Computed values

A (11-20)-oriented surface of trigonal Ru2Co3Ni intermetallic (P3m1) (7.8 Å thick film) was studied in HSE06 hybrid DFT (remark: doubtful: it includes the strain energy of another functional's geometry), where its surface energy equals 2.20 J/m2.
Within PET-OMat-S (machine-learned potential), substitutional zirconium on the tantalum site (site 1 of 2) in hexagonal TaWMoP3 (tantalum tungsten molybdenum phosphide) (P-6m2) (1 in every 6 substituted) is found to have a substitutional energy of -0.62 eV.
Within HSE06 hybrid DFT, tetragonal Mg2LaSnGe (magnesium lanthanum tin germanide) (I4mm) is found to have a mean density of states in a window of roughly ±0.2 eV centred on EF of 0.383 states/eV per atom.
Within DFT-LDA, a (001)-oriented surface of monoclinic Ca2Pd2Au3 intermetallic (C2/m) (12.8 Å thick film) is found to have a WF of 4.32 eV.
Within r2SCAN meta-GGA, Pt substituting for Rh in CrRh3 (Pm-3m) (4.17% Pt) is found to have a cell length a of 3.789 Å, a mean distance between the dopant and its 12 nearest neighbours of 2.694 Å and a volume change per atom of 0.137 %.
A neutral vacant zirconium site in hexagonal ZrNbRh6 intermetallic (P6_3/mmc) (periodic cell with 48 atoms) was studied in DFT (PBEsol), where its mean density of states in a window of roughly ±0.4 eV centred on EF equals 0.915 states/eV per atom.
the orthorhombic scandium chromite (001) surface (Pnma) (5.0 Å thick film) was studied in r2SCAN meta-GGA (remark: not the ground state), where its ionization energy equals 5.21 eV.
ZrTa2WC4 (C2/m) was studied in r2SCAN meta-GGA, where its computed band-gap energy equals 0.00 eV.